Computed values

CaPdP (I41md, no. 109) by DFT (r2SCAN) → mean Bader charge (Ca) 1.45 e, mean Bader charge (Pd) -0.59 e, mean Bader charge (P) -0.85 e
LaYGa (Pnma) by DFT (r2SCAN) → mean Bader charge (La) 1.02 e, mean Bader charge (Y) 1.27 e, mean Bader charge (Ga) -2.29 e
NaV(SO4)2 (C2/m, no. 12) by r2SCAN+U → mean Bader charge (Na) 0.92 e, mean Bader charge (V) 2.08 e, mean Bader charge (S) 4.10 e, mean Bader charge (O) -1.40 e
SrYAuS3 (Cmcm, no. 63) by DFT (r2SCAN) → mean Bader charge (Sr) 1.57 e, mean Bader charge (Y) 2.02 e, mean Bader charge (Au) -0.13 e, mean Bader charge (S) -1.15 e
YCrS3 (Pnma, no. 62) by DFT (r2SCAN) → mean Bader charge (Y) 2.04 e, mean Bader charge (Cr) 1.39 e, mean Bader charge (S) -1.14 e
La4GaPS2 (P2/m, no. 10) by r2SCAN+rVV10 → mean Bader charge (La) 1.58 e, mean Bader charge (Ga) -1.60 e, mean Bader charge (P) -1.81 e, mean Bader charge (S) -1.46 e
MnNi4Pt (Cmmm, no. 65) by DFT (r2SCAN) → mean Bader charge (Mn) 0.88 e, mean Bader charge (Ni) 0.01 e, mean Bader charge (Pt) -0.94 e
NiPd4Zn3 (P4/mmm, no. 123) by DFT (r2SCAN) → mean Bader charge (Ni) 0.20 e, mean Bader charge (Pd) -0.42 e, mean Bader charge (Zn) 0.49 e
Y4Ag3Sn (I4/mmm, no. 139) by DFT (r2SCAN) → mean Bader charge (Y) 1.59 e, mean Bader charge (Ag) -1.51 e, mean Bader charge (Sn) -1.81 e
yttrium oxyorthogermanate (C2/c, no. 15) by DFT (r2SCAN) → mean Bader charge (Y) 2.27 e, mean Bader charge (Ge) 2.45 e, mean Bader charge (O) -1.40 e
La8Co3Pt (P1, no. 1) by DFT (r2SCAN) → mean Bader charge (La) 0.75 e, mean Bader charge (Co) -1.35 e, mean Bader charge (Pt) -1.91 e
AgTi2S4 (C2/m, no. 12) by DFT (r2SCAN) → mean Bader charge (Ag) 0.55 e, mean Bader charge (Ti) 1.79 e, mean Bader charge (S) -1.03 e